Calculated properties

## LaMg2SnSi (I4mm)
r²SCAN results
unscreened plasma energy of free electrons: 4.42 eV
least unscreened plasma energy over polarisations: 3.40 eV
lowest plasmon: 12.99 eV
sunlight absorbed by an opaque piece: 45 %
daylight through a 10 nm film: 27 %
width of hyperbolic range: 0.00 eV